Computed values

We ran HSE06 (partly with r2SCAN force constants) + T-matrix and Boltzmann transport on a gold atom occupying a carbon lattice site in 4H-SiC (4H, hex. C site, net charge +1, excl. free-carrier scattering, orientation avg.) (remark: the same calculation in r2SCAN missed its lab check on dopants that give free carriers; the defect's scattering is probably a little low; rough, as it's largely extrapolated to long waves; from a small supercell, whose images affect the defect strongly) and found that its lattice part of the thermal conductivity at 300 K with 1 × 10²¹ defects per cm³ is 18.0 W m⁻¹ K⁻¹.
We ran r2SCAN + T-matrix and Boltzmann transport on a potassium atom occupying an aluminum lattice site in AlN (q = -2, defect density 1×10²⁰ cm⁻³, without phonon-carrier scattering, orientational average) (remark: this method missed its lab check on dopants that give free carriers) and found that its LTC at 300 K with the defect modelled solely by its mass difference ΔM is 302 W m⁻¹ K⁻¹.
We ran PBEsol (partly with r2SCAN force constants) + T-matrix and Boltzmann transport on a scandium atom occupying a zinc lattice site in ZnInGaO4 (R3m) (ordered host, defect charge +1, defect density 1E20/cm³, carrier scattering of phonons omitted, direction-averaged) (remark: the same calculation in r2SCAN missed its lab check on dopants that give free carriers; the defect's scattering is probably a little low; the real, disordered material conducts heat much less well) and found that its lattice thermal conductivity at 300 K with a boundary scattering length of 20 nm is 5.18 W m⁻¹ K⁻¹, its lattice thermal conductivity at 300 K with a boundary scattering length of 100 nm is 9.22 W m⁻¹ K⁻¹ and its lattice thermal conductivity at 300 K with a boundary scattering length of 1000 nm is 15.8 W m⁻¹ K⁻¹.
When an interstitial molybdenum atom in diamond (C) (neutral charge state, defect density 1×10²⁰ cm⁻³) is calculated with PBEsol (partly with r2SCAN force constants) + T-matrix and Boltzmann transport (remark: the same calculation in r2SCAN missed its lab check; from a small supercell, whose images affect the defect strongly), the κ_lat at 300 K with defect-induced IFC changes alone (defect mass set to zero) is 764 W m⁻¹ K⁻¹.
When a gallium atom occupying an aluminum lattice site in corundum (Al2O3) (isotropic average, with 1e20 neutral defects per cm³) is calculated with r2SCAN + T-matrix and Boltzmann transport (remark: this method missed its lab check), the lattice thermal conductivity at 300 K with a boundary scattering length of 20 nm is 12.0 W m⁻¹ K⁻¹, the lattice thermal conductivity at 300 K with a boundary scattering length of 100 nm is 19.3 W m⁻¹ K⁻¹ and the lattice thermal conductivity at 300 K with a boundary scattering length of 1000 nm is 28.3 W m⁻¹ K⁻¹.
We ran r2SCAN + T-matrix and Boltzmann transport on As on B's site in BN (F-43m) (neutral, 1e20 defects/cm³) (remark: this method missed its lab check) and found that its lattice thermal conductivity at 300 K with a boundary scattering length of 20 nm is 49.2 W m⁻¹ K⁻¹, its lattice thermal conductivity at 300 K with a boundary scattering length of 100 nm is 101 W m⁻¹ K⁻¹ and its lattice thermal conductivity at 300 K with a boundary scattering length of 1000 nm is 154 W m⁻¹ K⁻¹.